{"formula": "H-terminated Si(100)-(2×1), one H per surface dimer atom", "case": "reaction Si-H* + SiH3(NSi2H6) → Si-SiH3* + disilazane, 1.18 nm² surface unit cell", "xc": "r2SCAN+rVV10", "length of the new Si-Si bond in the product [Å]": 2.34}